Simulation summary

| compound | system | theory | remark | Hf 4f7/2 BE (vs. E_vac of the adsorbate-free surface, one-point calibration to experiment) [eV] |
|---|---|---|---|---|
| hydroxylated monoclinic HfO2(-111), with 2.3 terminal OH and 2.3 bridging OH per nm² | surface Hf atom (bonded to 6 O, and to O of the adsorbate; 1.6 Å below the adsorbate-free surface's top heavy atom) beside intact adsorbed O3, coverage 0.76 per nm² | PBEsol ΔSCF on r²SCAN+rVV10 geometries | its lab check passed, but had no case like this; its calibration, in a metal, may not carry over; less sure for a transition metal in a compound | 21.33 |